MgZnO2 [P-4m2] (+0.8% biaxial strain in the (100) plane) was studied in PBEsol, where its incompressibility equals 128 GPa.
zinc-blende AlAs [F-43m] (+1.6% biaxial strain in the (111) plane) was studied in PET-MAD-S 1.6 (machine-learned potential), where its total energy per atom referenced to zero strain equals 5.677 meV/atom and its mean in-plane stress σ∥ (positive = tensile) equals 2.398 GPa.